crystal & space group & method & transverse wave speed cT in a polycrystalline solid [km/s] & Debye temperature derived from elastic moduli [K] \\
\hline
CaMgCd2O4 & Cmmm, #65 & PBEsol & 3.344 & 481.2 \\
CaYPtGa & Amm2 & HSE06 & 1.865 & 216.1 \\
Sc2InAlN4 & C2/m, #12 & PBEsol & 4.840 & 722.1 \\
Al5As4Sb & I-4, #82 & PBEsol & 3.097 & 355.3 \\
AlB2P2As & I-4m2 & PBEsol & 5.079 & 678.1 \\
BaPbBiTaO6 & Cm, #8 & PBEsol & 2.035 & 274.5 \\
AgCu2AlO4 & I-42m, #121 & PBEsol & 2.114 & 318.8 \\
CuHg2GaTe2S2 & P1, #1 & PET-OMat-S (machine-learned potential) & 1.730 & 191.9 \\